DFT results

According to r²SCAN+rVV10, the band of the C-C stretch of CH bonded to two C and Ru (mixed with the bend of CH bonded to two C and Ru; the higher in wavenumber of 2 such; one mode per cell) at the reacting site after the step Ru(chd)(CO)3 → Ru(chd)(CO)2* + CO (chd = 1,3-cyclohexadiene) on (0001)-oriented β-Si3N4 with 6.0 NH2 and 6.0 NH surface species per nm² (lateral cell size 1.5 nm²) (remark: the product may have lower forms) has an average length of the bonds undergoing the stretching vibration of 1.424 Å, a Cartesian harmonic force constant k coupling the two atoms along their bond of 29.4 eV/Å² and a fraction of the band's vibrational character from the assigned motion of 57 %.

At the rev-vdW-DF2 level, the reaction CCCHO* → CHCC* + O* on Ir(100) shows a C–O distance in the transition state, breaking bond of 2.09 Å, a magnitude of the TS imaginary frequency with the slab atoms held fixed of 342 cm⁻¹, a net QTAIM charge on the adsorbate in the transition state of -1.11 e and a zero-point energy correction to the forward activation energy of -0.06 eV.

According to PBEsol, Sn-alloyed polar Pca2₁ Hf0.5Zr0.5O2 with Sn on 6.25% of cation sites ((111) film, +2% biaxial strain, one Hf15Zr15Sn2O64 SQS) (remark: not checked against measurements) has a cell parameter a of 5.307 Å, a b-axis lattice parameter of 5.070 Å and a c of 5.088 Å.

According to ωB97M-V/SMD//B3LYP-D4 with no outer waters, the aqueous conversion of [Mo(C6H6O7)(OH)2(H2O)] (distorted octahedral, triplet, ligand bound by 1 alcohol OH and 2 carboxyl O, protonated at carboxyl O and coordinated alcohol O) to [MoO(C6H6O7)(H2O)2] (octahedral, singlet, ligand bound by 1 alcohol O and 2 carboxyl O, protonated at carboxyl O ×2) (balanced by liquid water; ligand, in any protonation state: citrate) (remark: not checked against measurements) has a ΔG° at 25 °C of 1.1 kJ/mol.

At the HSE06 level, a La dopant on a Hf site next to a Ta dopant on a Hf site (La_Hf–Ta_Hf) in monoclinic hafnia (most stable geometry for each charge state) (remark: the supercell may bias an open shell's anisotropy; not checked against measurements) shows a minimum principal component of the elastic dipole tensor, charge state -1, Fermi level at the valence band maximum (positive for expansion) of 11.4 eV, a middle principal elastic dipole moment at charge -1, Fermi level at VBM (sign convention: positive expands the crystal) of 16.0 eV and a largest principal elastic dipole component, q = -1, Fermi level referenced to and set at the VBM (positive sign for lattice dilation) of 21.1 eV.

According to r²SCAN, substitution of Si by Cu at the coincidence interface formed by the Si-terminated (111) surface of CoSi2 and the (0001) surface of Ru (solute on the most compressed Si position, 1 solute per 0.86 nm² of interface area, 7:13 surface unit-cell matching, 5.2° relative rotation, Ru strains 2% and 2%) (remark: not checked against measurements; an idealized interface, with no sites tried inside the Ru) has an E_seg relative to a substitutional site in bulk CoSi2 (negative if bound) of 0.11 eV.

At the r²SCAN level, an O atom (bonded to 3 Ga at 1.83 to 2.06 Å) in amorphous Ga-Zn oxide (Ga:Zn = 5:1) (defect-free, quenched sample 7) (remark: such values missed their lab check; a learned potential made the glass) shows a ¹⁷O quadrupolar coupling constant C_Q of 4.91 MHz and a quadrupolar asymmetry parameter η_Q of 0.64.

At the r²SCAN level, monoclinic (P21/c) Hf0.25Zr0.75O2 with Ge on 3.12% of the cation sites (stress-free, one quasi-random Zr24Hf7GeO64 cell) (remark: not checked against measurements) shows an energy relative to the polar o-phase (Pca2_1) of -48.9 meV per formula unit.

At the RPBE//r²SCAN+rVV10 level, the reaction Al* + 3 F* + NMe3(g) → Al vacancy + AlF3(NMe3)(g) at a top Al atom (originally bonded to 3 F and 3 O) on (0001) surface of fluorinated α-Al2O3, 10.2 F atoms/nm² (for a reconstructed variant of the surface, lateral cell area 1.37 nm²) (remark: not checked against measurements; the surface has many rebuilt forms, and lower ones may exist) shows a ΔE_rxn per atom removed (overall reaction) of 1.27 eV.

According to rev-vdW-DF2, the band of the C-H stretch of CH bonded to two C and Co (5 modes per cell) at the reacting site after the step CoCp(CO)2 → Co(C5H5)(CO)* + CO* on bare ruthenium (0001) substrate (lateral cell size 1.0 nm²) (remark: the product may have lower forms) has an average length of the bonds undergoing the stretching vibration of 1.089 Å.

At the LDA on r²SCAN+rVV10 geometries level, a Pca2_1 ZrO2 (001) slab in vacuum (12 cation layers) (polar axis [001], positive face: F⁻ added, negative face: O → F, 1 each per 27 Å²) (remark: not checked against measurements; rough, as the bare film leaves this phase) shows an energy change ΔE on adding charges to the faces of the bare film by uptake of HF and loss of H2O (per pair, negative when favoured) of -2.679 eV.

According to PBEsol on HSE06 geometries, a Ca dopant on a Ga site (Ca_Ga) in hexagonal gallium(III) nitride (charge +1, spin 1, about Cs symmetry, nucleus: N with 3 Ga at 1.96 to 1.98 Å and 1 Ca at 2.26 Å, with the most spin, mean of 2 alike) has an isotropic part of the nitrogen-14 hyperfine tensor of 5.55 MHz, a ¹⁴N anisotropic hyperfine constant b (A∥ = a + 2b) of 8.46 MHz, a ¹⁴N nuclear quadrupole coupling constant of 0.34 MHz and a ∫(ρ↑ − ρ↓) dV over the atom's Voronoi cell of 0.373 electrons.

According to r²SCAN, the (01-12) face of Pd2Al3 (P-3m1) (D5₁₃, 16.9 Å slab relaxed in a 1×1 surface cell, cut between planes 1.93 Å apart, Pd and Al outermost on both faces, Al atom 0.11 Å below the top atom) (remark: the indices depend on the axes' setting, which may be turned 180° about c from the usual one) has an outward displacement from the ideal bulk position of -0.06 Å, a lateral atomic relaxation from the bulk-truncated position of 0.09 Å, a Bader effective charge Q of 1.27 e and a minimum Al-Pd distance of 2.562 Å.

According to RPBE on r²SCAN geometries, vacancy-mediated migration of Sb in nickel monoaluminide (NiAl) (Pm-3m) (from substitutional Sb on the Ni sublattice plus an Ni vacancy, the most stable pair having Sb on an Al site) (remark: the same calculation in r2SCAN missed its lab check; may not be converged with the cell's size; an upper bound) has an extrinsic diffusion activation energy (fixed vacancy concentration) of 1.67 eV.

At the r²SCAN on HSE06 geometries level, Sc on Si's site next to Sc on Si's site in 4H-SiC (P63mc) (4H polytype, charge -1, spin 1/2, on the quasi-cubic site of Si and the quasi-cubic site of Si, about C1 symmetry, nucleus: Sc with 4 C at 2.09 to 2.14 Å, part of the defect, 2.09 Å from the atom with the most spin) (remark: not checked against measurements) shows a nuclear quadrupole coupling constant of ⁴⁵Sc of -11.8 MHz.

At the HISS level, an extra hydrogen atom in an interstitial position near the boundary between HfO2/SiO2 and the (001) face of Si0.75Ge0.25 strained to match silicon (0.3 Å into the amorphous SiO2 from interface 4, the lower (001) face of Si0.75Ge0.25 against SiO2, bonded to 1 O at charge +1, bonded to 1 Si at charge -1, Fermi level at the VBM of Si0.75Ge0.25, against H2 molecules) (remark: one site in one model; not converged with the cell's size; its depth differs with its charge; not checked against measurements) shows a formation energy (q = -1) of 0.63 eV.